a-InGaZnO4 cooled at a rate of 270 × 10¹² K/s, O atom (bonded to 1 In, 1 Ga and 1 Zn; 3.19 Å from the defect) at interstitial H (charge -1; as H on metal; nearest metals In at 1.8 Å, Zn at 2.0 Å, Zn at 2.5 Å, Ga at 3.2 Å and Zn at 3.2 Å) by HSE06 on r2SCAN geometries (remark: such values missed their lab check; a learned potential made the glass; usually not the lowest form at this charge; includes a lasting rearrangement of the glass) → ¹⁷O quadrupolar coupling constant C_Q -4.77 MHz
methyl-terminated amorphous SiO2 with residual OH (2.8 Si-CH3 and 1.4 OH per nm²), a model of SiOCH, reaction OH* + BuPO3H2 → O2P(OH)Bu* + H2O (BuPO3H2 = butylphosphonic acid), cell footprint 1.45 nm², gas pressure set to 10 Pa by transition-state theory on rev-vdW-DF2//r2SCAN+rVV10 (remark: this method missed its lab check on sticking probabilities; one patch of a glass that a learned potential made; the slab may have a lower form) → log10 of the net turnover frequency in s⁻¹ at 150 °C, neglecting competing reactions 0.1, log10 of the net turnover frequency in s⁻¹ at 250 °C, neglecting competing reactions -0.6, log10 of the net turnover frequency in s⁻¹ at 350 °C, neglecting competing reactions -1.1, log10 of the net turnover frequency in s⁻¹ at 450 °C, neglecting competing reactions -1.4